Calculated properties

formula, symmetry, case, theory, strain energy per atom [meV/atom], "average in-plane normal stress (+ tensile, − compressive) [GPa]"
Co1 Ga1 Ge1, No. 62, "(001) biaxial strain, ε = -1.5%", MACE-MPA-0 (machine-learned potential), 3.863, -2.845